Calculated properties

r2SCAN run on InGaZnO4 (amorphous), O atom (bonded to 3 In and 1 Zn; 2.67 Å from the defect) at interstitial H (charge +1; as a hydroxyl; nearest metals Zn at 2.2 Å, In at 2.5 Å, In at 2.6 Å, Ga at 2.6 Å and In at 2.7 Å) (remark: not checked against measurements; a learned potential made the glass; without the cell's charged background, about 0.2 eV higher per unit of positive charge; with the core hole its sign may differ) finished: O 1s binding energy shift in the initial-state approximation, relative to the O mean in the pristine film = 0.23 eV, initial-state oxygen 1s core-electron binding energy minus that of the same atom without the defect = 0.12 eV